First-principles data

Ga1 Gd1 O3 (No. 161)
functional: PBEsol+U
remark: doubtful: it includes the strain energy of another functional's geometry
E_mix (ref. Ga₂O₃ and Gd₂O₃, both R3̄c): -21.61 meV/atom